Simulation summary

r2SCAN on r2SCAN+rVV10 geometries predicts that a B atom (bonded to 3 F, and to Si of the surface) of intact adsorbed BF3 on bare, unpassivated (001) surface of the C54 polymorph of TiSi2 (coverage 0.64 per nm²) (remark: the thin slab distorts; the surface is metastable, as it has a lower form) has a Bader charge of B (ground state) of 1.35 e, a Bader charge of B (with the core hole, counting its charge) of 1.12 e and an adsorbate's gain of Bader electrons with the core hole (which overstates the charge transfer) of 0.68. r2SCAN (VASP) gives interstitial B at the intrinsic stacking fault on (111) in Al [Fm-3m] a Bader charge of B (on the lowest site in the fault) of -3.5 e, a shortest B-Al distance (on the lowest site in the fault) of 2.119 Å, a Bader charge of B (far from the fault) of -3.6 e, a shortest B-Al distance (far from the fault) of 2.124 Å and a relaxation volume (far from the fault) of 10.4 Å³. r²SCAN predicts that B on Si's site at the single Shockley stacking fault (4,2) on (0001) in SiC [P63mc] (6H polytype, Zhdanov numbers counted towards the Si face, charge -1) has a Bader charge of B (on the site nearest the fault plane) of 1.74 e, a distance from B to its nearest atom (on the site nearest the fault plane) of 1.766 Å, a Bader charge of B (far from the fault) of 1.73 e and a distance from B to its nearest atom (far from the fault) of 1.766 Å. r2SCAN (VASP) predicts that B_Ge at the (111) intrinsic stacking fault in Ge [Fd-3m, No. 227] (charge -1) has a Bader charge of B (on the site nearest the fault plane) of -0.3 e, a shortest B-Ge distance (on the site nearest the fault plane) of 2.152 Å, a displacement of B off its site (on the site nearest the fault plane) of 0.01 Å, a Bader charge of B (far from the fault) of -0.3 e, a shortest B-Ge distance (far from the fault) of 2.155 Å and a displacement of B off its site (far from the fault) of 0.00 Å. r²SCAN gives B hopping between interstitial positions in RhSi [Pnma, No. 62] (at the highest saddle for diffusion along [100], B next to 2 Rh and 2 Si) a Bader charge of B of -0.27 e and a Bader volume of B of 8.0 Å³. r2SCAN on r2SCAN+rVV10 geometries gives a B atom (in B2H6; bonded to 3 H, and to Si of the surface) of reacted B2H6 (rearranged) on bare Si(100), with buckled dimers (p(2×2)) (coverage 0.85 per nm²) (remark: other products may be lower) a Bader charge of B (ground state) of 0.98 e, a Bader charge of B (with the core hole, counting its charge) of -0.57 e and an adsorbate's gain of Bader electrons with the core hole (which overstates the charge transfer) of 0.69. r²SCAN predicts that a defect pair of a vacancy on the N sublattice and a B-for-Al substitution in 2H-AlN (charge -1, atom: B with 2 N at 1.54 to 1.55 Å and 2 Al at 2.30 to 2.38 Å, part of the defect) has a Bader charge of B (ground state) of 0.72 e. r2SCAN on r2SCAN+rVV10 geometries gives a B atom (bonded to 3 Cl, and to N of the surface) of intact adsorbed BCl3 on adsorbate-free β-Si3N4(0001) (coverage 0.67 per nm²) (remark: the surface is metastable, as it has a lower form; at best metastable, as a reacted form is lower) a Bader charge of B (ground state) of 2.07 e. r2SCAN on r2SCAN+rVV10 geometries predicts that a B atom (bonded to 3 F, and to O of the surface) of intact adsorbed BF3 on Mo(110) surface with a 1/2 ML (2×1) oxygen overlayer in threefold sites (coverage 0.89 per nm²) has a Bader charge of B (ground state) of 2.45 e, a Bader charge of B (with the core hole, counting its charge) of 2.26 e and an adsorbate's gain of Bader electrons with the core hole (which overstates the charge transfer) of 0.58. r²SCAN predicts that a defect pair of H at an interstitial site and a B-for-Si substitution in alpha-quartz SiO2 (charge 0, atom: B with 3 O at 1.37 to 1.38 Å, part of the defect) has a Bader charge of B (ground state) of 2.40 e. r²SCAN gives an extra B atom in amorphous Ta4N5 (relaxed from the largest voids, mean over sites) (remark: a learned potential made the glass) a Bader charge of B (at rest) of 0.91 e, a Bader volume of B (at rest) of 7.0 Å³, a magnetic moment of B (at rest) of 0.0 μB and a distance from B to its nearest atom (at rest) of 1.45 Å. r2SCAN on r2SCAN+rVV10 geometries gives a B atom (in BCl2; bonded to 2 Cl, and to 2 Ir of the surface) of the adsorbed product of the step BCl3 → BCl2* + Cl* on clean Ir(111) (coverage 0.98 per nm²) (remark: the product may have lower forms) a Bader charge of B (ground state) of 1.22 e, a Bader charge of B (with the core hole, counting its charge) of 0.05 e and an adsorbate's gain of Bader electrons with the core hole (which overstates the charge transfer) of 1.38. r²SCAN gives antisite N on the B sublattice in BN [F-43m, No. 216] (charge 0, atom: B with 4 N at 1.46 to 1.59 Å, 2.9 Å from the defect) a Bader charge of B (ground state) of 2.21 e and a change in the Bader charge of B (from the perfect crystal) of 0.02 e. r2SCAN on r2SCAN+rVV10 geometries gives a B atom (bonded to 3 Cl, and to O of the surface) of intact adsorbed BCl3 on amorphous Al2O3 surface with OH at an areal density of 7.2 nm⁻² (coverage 0.90 per nm²) (remark: one small patch, and a learned potential made the glass; the surface is metastable, as it has a lower form; a bond of the surface opens) a Bader charge of B (ground state) of 2.12 e, a Bader charge of B (with the core hole, counting its charge) of 0.94 e and an adsorbate's gain of Bader electrons with the core hole (which overstates the charge transfer) of 0.37. r²SCAN gives B hopping between interstitial positions in NiSi [Pnma, No. 62] (at the highest saddle for diffusion in three dimensions, B next to 2 Ni and 2 Si) a Bader charge of B of -0.92 e and a Bader volume of B of 9.7 Å³. r²SCAN predicts that a defect pair of a P-for-Si substitution and a B-for-Si substitution in Si2N2O [Cmc21, No. 36] (charge 0, atom: B with 3 N at 1.48 to 1.49 Å, part of the defect) has a Bader charge of B (ground state) of 2.25 e. r2SCAN on r2SCAN+rVV10 geometries gives a B atom (bonded to H and 2 N; one of 3 alike) of gaseous borazine (isolated molecule) a Bader charge of B (ground state) of 2.09 e and a Bader charge of B (with the core hole, counting its charge) of 1.02 e. r²SCAN predicts that B trapped at a vacancy of Si in Ni3Si [Pm-3m] (B next to 12 Ni) has a Bader charge of B of -0.13 e and a Bader volume of B of 8.8 Å³. r2SCAN (VASP) predicts that Ga-site B at the (111) ESF in GaAs [F-43m, No. 216] (charge 0) has a Bader charge of B (on the site nearest the fault plane) of 0.2 e, a shortest B-As distance (on the site nearest the fault plane) of 2.171 Å, a displacement of B off its site (on the site nearest the fault plane) of 0.00 Å, a Bader charge of B (far from the fault) of 0.2 e, a shortest B-As distance (far from the fault) of 2.173 Å and a displacement of B off its site (far from the fault) of 0.00 Å. r²SCAN predicts that B trapped at a vacancy of Ti in TiAl [P4/mmm] (B next to 4 Ti and 8 Al) (remark: run without spin, though r2SCAN would give the crystal moments) has a Bader charge of B of -1.30 e and a Bader volume of B of 16.0 Å³. r²SCAN gives interstitial B in WSi2 [I4/mmm] (most stable site, B next to 4 Si and 4 W) a Bader charge of B of -2.17 e and a Bader volume of B of 11.7 Å³. r²SCAN gives boron trapped by the aluminum vacancy in RuAl [Pm-3m, No. 221] (B next to 8 Ru and 6 Al) a Bader charge of B of -0.19 e and a Bader volume of B of 8.6 Å³. r²SCAN gives B trapped at a vacancy of C in TaC [Fm-3m] (B next to 6 Ta) a Bader charge of B of -1.68 e and a Bader volume of B of 11.3 Å³. r2SCAN on r2SCAN+rVV10 geometries gives a B atom (bonded to 3 Cl, and to O of the surface) of intact adsorbed BCl3 on O/TiN(111) (1 ML in bulk-continuation N sites, 1/3 of the O present as OH) (coverage 1.08 per nm²) (remark: an idealized termination) a Bader charge of B (ground state) of 2.12 e, a Bader charge of B (with the core hole, counting its charge) of 0.95 e and an adsorbate's gain of Bader electrons with the core hole (which overstates the charge transfer) of 0.69.